Simulation summary

- H<sub>2</sub>Se (No. 102): r2SCAN+D3(BJ) density ρ 2.700 g/cc, mean nearest-neighbour (NN) spacing 1.480 Å, lattice constant a 4.846 Å, lattice parameter c 4.242 Å, mean distance between the selenium site and the 2 closest atoms 1.480 Å; vs experiment: H2Se (phase not stated): density 2.456 g/cm³ (103 K)
- Al<sub>3</sub>PSb<sub>2</sub> (No. 156): GGA-PBEsol density ρ 3.776 g/cc, mean nearest-neighbour (NN) spacing 2.524 Å, lattice constant a 4.179 Å, lattice parameter c 20.67 Å, mean distance between the phosphorus site and the 4 closest atoms 2.469 Å